Calculated properties

ZrCuSn<sub>2</sub> (P4/nmm, tetragonal); r2SCAN; superconducting energy gap 0.13 meV; London penetration depth λ<sub>L</sub> 54 nm; ξ 590 nm; Sommerfeld constant γ including the electron-phonon factor (1 + λ) 6.8 mJ/(K² mol of formula units); sum of the spin-up and spin-down DOS at the Fermi energy 0.48 per eV per atom; ħω_p 4.5 eV